{"formula": "(Ca, Ge)-codoped w-GaN with Ca on 4.17% and Ge on 4.17% of cation sites", "case": "zero external stress, single Ga44Ca2Ge2N48 SQS cell, concerted ferroelectric switching via layered hexagonal geometry", "xc": "HSE06 on r2SCAN+rVV10 geometries", "calculated band gap (at the transition state) [eV]": 2.55}
{"formula": "HfO2:Y (Pca2₁, 6.25% cation-site substitution, 1.56% of O sites vacant for charge balance)", "case": "epitaxially strained to the (001) plane of the polar phase at -3% biaxial strain, in its own lowest-energy orientation, single Hf30Y2O63 SQS", "xc": "DFT-PBEsol", "remark": "not checked against measurements", "calculated band gap (counting any defect levels) [eV]": 3.44}
{"formula": "(Mg, Ta)-codoped t-ZrO2 (P42/nmc) with dopants on 6.25% and 12.5% of cation sites, respectively", "case": "fully relaxed, single Zr26Ta4Mg2O64 SQS", "xc": "HSE06 on r2SCAN+rVV10 geometries", "remark": "not checked against measurements", "calculated band gap (counting any defect levels) [eV]": 5.16}
{"formula": "Bi/Li-substituted BaTiO3 in the perovskite structure (1 Ba-site Bi and 1 Ba-site Li per 8 f.u.)", "case": "lowest-energy config. found, stress = 0, SG P4mm", "xc": "HSE06 on r2SCAN+rVV10 geometries", "remark": "not checked against measurements", "calculated band gap [eV]": 3.45}
{"formula": "layered hexagonal (held flat) AlN with Ga on 8.33% of the cation sites and La on 8.33% of the cation sites", "case": "stress-free, one quasi-random Al40Ga4La4N48 cell", "xc": "DFT-PBEsol", "remark": "the same calculation in HSE06 missed its lab check", "calculated band gap (counting any defect levels) [eV]": 2.24}
{"formula": "monoclinic HfO2, space group P21/c, with La on 6.25% and W on 3.12% of cation sites", "case": "fully relaxed, single Hf29La2WO64 SQS", "xc": "DFT-HSE06", "remark": "not checked against measurements", "calculated band gap (counting any defect levels) [eV]": 4.06}
{"formula": "stack of 6 WSe2 monolayers in AbA BcB CaC BcB CaC BcB order", "case": "site order: bottom to top, uppercase = anion", "xc": "HSE06 on r2SCAN+rVV10 geometries", "remark": "not checked against measurements", "calculated band gap [eV]": 1.61}
{"formula": "(Li, V)-codoped w-AlN with Li on 12.5% and V on 12.5% of cation sites", "case": "zero external stress, single Al36Li6V6N48 SQS cell, concerted ferroelectric switching via layered hexagonal geometry", "xc": "r2SCAN+rVV10", "remark": "a structure wasn't relaxed in its final electronic state; a structure has almost no gap, so the k-mesh may be too coarse; an electronic state is unsure", "calculated band gap (at the transition state) [eV]": 0.26}
{"formula": "tetragonal (P42/nmc) phase of ZrO2 with cation-site Gd on 12.5% of cation sites and anion-site F on 6.25% of anion sites", "case": "fully relaxed, single Zr28Gd4O60F4 SQS", "xc": "HSE06 on r2SCAN+rVV10 geometries", "remark": "not checked against measurements; 4f levels left out", "calculated band gap (counting any defect levels) [eV]": 5.72}
{"formula": "nitrogen-doped polar orthorhombic ZrO2 (space group Pca2_1), N on 3.12% of anion sites, compensating V_O on 1.56% of O sites", "case": "(111) orientation, +2% equibiaxial strain, Zr32O61N2 simulation cell, homogeneous P reversal via Pbcm, O traversing the metal-ion planes", "xc": "HSE06 on r2SCAN+rVV10 geometries", "calculated band gap (at the transition state) [eV]": 4.18}
{"formula": "nitrogen-doped polar orthorhombic Hf0.5Zr0.5O2 (space group Pca2_1), N on 3.12% of anion sites, compensating V_O on 1.56% of O sites", "case": "-2% biaxially strained (111) film, disorder represented by a single Hf16Zr16O61N2 SQS, concerted polarization flip along the tetragonal pathway", "xc": "HSE06 on r2SCAN+rVV10 geometries", "remark": "the tetragonal structure is distorted", "calculated band gap (at the transition state) [eV]": 4.80}
{"formula": "antipolar Pbca phase of Hf0.5Zr0.5O2 with Sr substituted on 3.12% of the cation sites and 1.56% of the O sites vacant for charge compensation", "case": "epitaxially strained to the (111) plane of the polar phase at -3% biaxial strain, in its own lowest-energy orientation, single Zr16Hf15SrO63 SQS", "xc": "DFT-r2SCAN", "remark": "not checked against measurements", "calculated band gap (counting any defect levels) [eV]": 4.51}
{"formula": "monoclinic Hf0.5Zr0.5O2, space group P21/c, with La on 9.38% and V on 9.38% of cation sites", "case": "fully relaxed, single Hf13Zr13La3V3O64 SQS", "xc": "r2SCAN+rVV10", "remark": "not checked against measurements", "calculated band gap (counting any defect levels) [eV]": 2.35}
{"formula": "V/N co-substituted polar orthorhombic ZrO2, V at 12.5% of the cation sublattice and N at 6.25% of the anion sublattice", "case": "fully relaxed, single Zr28V4O60N4 SQS", "xc": "HSE06 on r2SCAN+rVV10 geometries", "remark": "not checked against measurements; the polar phase is strongly distorted; a more distorted form of the stress-free polar phase is lower", "calculated band gap (counting any defect levels) [eV]": 3.70}
{"formula": "4-layer GaSe slab in the AbbA/CaaC/AccA/CaaC stacking order", "case": "site order: bottom to top, uppercase = anion", "xc": "HSE06 on r2SCAN+rVV10 geometries", "remark": "not checked against measurements", "calculated band gap [eV]": 2.13}
{"formula": "perovskite-type BaZrO3 in which hafnium replaces 2 of the zirconium atoms in 8 formula units", "case": "one quasi-random cell, stress-free, space group Cmcm", "xc": "DD-PBE0 on r2SCAN+rVV10 geometries", "remark": "not checked against measurements; its symmetry isn't settled", "calculated band gap [eV]": 5.15}
{"formula": "AbA BcB-stacked Janus bilayer MoSSe (Se-Mo-S/S-Mo-Se)", "case": "strain: -4% biaxial, stacking order: bottom → top, anions: uppercase", "xc": "optB86b-vdW", "remark": "not checked against measurements", "calculated band gap [eV]": 1.15}
{"formula": "(Mg, W)-codoped w-AlN with Mg on 6.25% and W on 2.08% of cation sites", "case": "stress-free, one Al44Mg3WN48 SQS, most favourable unconstrained ferroelectric reversal path identified in a cell of 48 f.u.", "xc": "HSE06 on r2SCAN+rVV10 geometries", "calculated band gap (at the transition state) [eV]": 2.94}
{"formula": "bilayer MoSi2N4 in the parallel AbBcBbA BcCaCcB configuration", "case": "strain: -4% biaxial, stacking order: bottom → top, anions: uppercase", "xc": "r2SCAN+rVV10", "remark": "not checked against measurements", "calculated band gap [eV]": 2.85}
{"formula": "wurtzite AlN with Fe on 8.33% of the cation sites", "case": "stress-free, one quasi-random Al44Fe4N48 cell", "xc": "DFT-HSE06", "remark": "this method missed its lab check", "calculated band gap (counting any defect levels) [eV]": 3.08}
{"formula": "GaSe-type In2SeTe bilayer in AbbA CbbC stacking with the layers facing each other through their Te planes, each layer Te-In-In-Se from the interface outward", "case": "site order: bottom to top, uppercase = anion", "xc": "rev-vdW-DF2 with spin-orbit coupling", "remark": "not checked against measurements", "calculated band gap [eV]": 0.56}
{"formula": "Pbca ZrO2 with 6.25% Sc cation-site substitution, 1.56% compensating O-site vacancies and 3.12% uncompensated O-site vacancies", "case": "fully relaxed, single Zr30Sc2O61 SQS", "xc": "HSE06 on r2SCAN+rVV10 geometries", "remark": "not checked against measurements", "calculated band gap (counting any defect levels) [eV]": 1.83}
{"formula": "antipolar orthorhombic (Pbca) ZrO2 with Ga on 12.5% of the cation sites and compensating vacancies on 3.12% of the O sites", "case": "clamped to the polar phase's (111) plane at 0% biaxial strain, in its own lowest orientation, one quasi-random Zr28Ga4O62 cell", "xc": "HSE06 on r2SCAN+rVV10 geometries", "remark": "not checked against measurements", "calculated band gap (counting any defect levels) [eV]": 5.25}
{"formula": "layered hexagonal (held flat) ZnO with Se on 4.17% of the anion sites", "case": "stress-free, Zn48O46Se2 cell", "xc": "DFT-r2SCAN", "remark": "the same calculation in HSE06 missed its lab check", "calculated band gap (counting any defect levels) [eV]": 1.16}